DFT results

PET-MAD-S 1.6 (machine-learned potential) gives SnHf₃Se₈ (space group P4̄) an elastic stiffness coefficient c44 of 8.83 GPa.
DFT-PBE gives TiO₂ (space group P6₂22) (using the GeO₂ cell parameters) a mean distance to the closest neighbouring atom of 1.764 Å and an average distance from the Ti site to its 4 nearest neighbors of 1.764 Å.
DFT-PBE gives orthorhombic CrVO₄ (space group Cmcm) a conduction-band effective mass of 1.97 m_e.
PBE+D3(BJ) gives Al2SeS (space group P-6m2) a harmonic average of the effective mass of holes over crystal directions of 0.516 m_e.
rev-vdW-DF2 predicts that NiSnBr₆ (space group R3) has an E_form of -0.79 eV per atom.
DFT-r2SCAN predicts that AgCu2Al (space group R3m) (at 1.5 GPa) has a density of states N(E) averaged over approximately E_F ± 0.2 eV of 0.258 states/eV per atom.
HSE06@PBE gives ordered CdS₀.₁₂₅Se₀.₈₇₅ (space group Pm) (shear strain of +4.5% between the [100] and [010] directions) a theoretical E_gap of 1.49 eV.
PET-OMat-S (machine-learned potential) gives Co2SnWO7 (space group Cm) (remark: without LO-TO splitting) a highest phonon wavenumber at q = 0 (without LO–TO splitting) of 932 cm⁻¹.
PBE+D3(BJ) gives TiMo₃S₈ (space group Imm2) an atomic volume of 17.4 Å³/atom.
DFT-PBE predicts that CaMgF4 (space group Cmc21) (at 16 GPa) has a conduction-band effective mass of 0.66 m_e.
TPSS predicts that NaS (space group Pm3̄m) has a density of states N(E) averaged over approximately E_F ± 0.2 eV of 0.881 states/eV per atom and an average Fermi velocity of 5.049 10⁵ m/s.
DFT-PBEsol predicts that LiPdGa₂ (space group Fm3̄m) has a density of states N(E) averaged over approximately E_F ± 0.2 eV of 0.225 states/eV per atom and an average Fermi velocity of 10.66 10⁵ m/s.
DFT-r2SCAN predicts that In₄P₃Cl₃ (space group P1̄) (remark: doubtful: it includes the strain energy of another functional's geometry) has an E_form of -0.52 eV per atom.
DFT-PBE predicts that ordered Ca₀.₅Sr₀.₅HfO₃ (space group P4/mmm) has an atomic volume of 14.1 Å³/atom.
DFT-PBE predicts that Sr2RuNbO6 (space group P4/mmm) has an atomic volume of 13.0 Å³/atom.
HSE06@PBE gives a 2D slab of Hf₄P₂TeSe₃Cl₂ (remark: doubtful: the step to a band edge, which was taken from another method's bands, may not hold here) a theoretical E_g^dir of 0.309 eV.
r²SCAN+rVV10 predicts that ZnSnF6 (space group Pm) (-3% biaxial strain in the (100) plane) has a theoretical E_gap of 2.98 eV.
DFT-PBE predicts that NaBaTiBiO6 (space group F-43m) has an E_form of -2.00 eV per atom.
DFT (LDA) gives LaYAl₂O₆ (space group R32) (remark: doubtful: it includes the strain energy of another functional's geometry) an E_form of -3.69 eV per atom.
Experiment gives AlAs (F-43m) an electronic permittivity of 8.16 (300 K) and a refractive index of 3.2 (zincblende, 298 K). DFT (LDA) gives zinc-blende AlAs (space group F4̄3m) an average high-frequency dielectric constant of 9.476, a static refractive index n(0) averaged over directions of 3.078 and a Δn (n_e − n_o) of 0.000.
LAK gives Sn₄CSi₃ (space group Pmm2) a theoretical E_gap of 0.00 eV.
DFT-r2SCAN gives Ti4Co5Ni (space group P4/mmm) (remark: doubtful) an atomic volume of 12.9 Å³/atom.
DFT-PBEsol gives ordered In₀.₅Al₀.₅P₀.₅Sb₀.₅ (space group P3m1) ((112̄0) in-plane biaxial strain of +2.25%) a perpendicular strain ε_⊥ along the (112̄0) normal of -1.437 %.
r²SCAN+rVV10 gives KBiPb₂O₆ (space group I4̄2m) a conduction-band effective mass of 2.27 m_e.
DFT (LDA) gives ordered Sn₀.₇₅Ge₀.₂₅O (space group Cm) (at 2 gigapascals) a conduction-band effective mass of 0.27 m_e.
SevenNet-l3i5 (machine-learned potential) gives HgAlO₂ (space group R3̄m) an E_form of -1.78 eV per atom.
DFT-PBEsol predicts that SbAl₃PAs₃ (space group Pm) has an E_form of -0.20 eV per atom.
DFT-r2SCAN predicts that CsRbMnO2 (space group P212121) has a net spin moment of 0.00 Bohr magnetons per atom.
PBE+U gives FeI₂O₆ (space group P2₁) a net spin moment of 0.00 Bohr magnetons per atom.
PBE+U predicts that BaCd₂Cr₆O₁₂ (space group P6̄) has an atomic volume of 11.3 Å³/atom.
SevenNet-0 (machine-learned potential) gives Ca₂TiRuO₆ (space group I4/m) an E_form of -2.48 eV per atom.
SevenNet-0 (machine-learned potential) predicts that pyrite-type PdAs₂ has a bulk modulus B_0 of 112 GPa.